Calculated properties

| Crystal | Symmetry | Method | Remark | Result |
|---|---|---|---|---|
| IrPr3Te4 | Cc, monoclinic | r2SCAN+rVV10 | - | E_form -1.50 eV atom⁻¹ |
| TaTiSb3S4 | P1, triclinic | r2SCAN+D4 | the magnetic order is undecided | largest local moment 0.46 μ_B; Js 0.03 T; magnitude of the spin polarisation P at the Fermi energy 16 % |